DFT results

Compound	Symmetry	System	Theory	Substitution energy [eV]
rhombohedral LaAlO3	R-3c	W substituting for Al, 1 in 8	r2SCAN+D3(BJ)-ATM	6.1
YBiO2I2	-	Te atom occupying an I lattice site (next to 1 Bi, 4 I, 4 O and 4 Y) in a sheet, substituted fraction x = 1/8	DFT (PBEsol)	2.2
Na2AcBiSe4	P2/m	Hf substituting for Ac, 1 in 4	r2SCAN+rVV10	2.5
GeS2	#43	Cd atom occupying a Ge lattice site (site 1 of 2), substituted fraction x = 1/12	DFT (PBEsol)	1.3